Calculated properties

* self-trapped holes (a peroxide at charge +2) in amorphous InGaZnO4 of low density (4.75 g/cm³), on atoms within a few Å of an O site at the top of the valence band, originally bonded to Zn at 2.00 Å, Zn at 2.07 Å, Zn at 2.18 Å, In at 2.20 Å: HISS (remark: a learned potential made the glass; not checked against measurements, and a related check on crystals missed; one site in one model) transition level below conduction band (+2/0) 2.47 eV, transition level above valence band (+2/0) 0.99 eV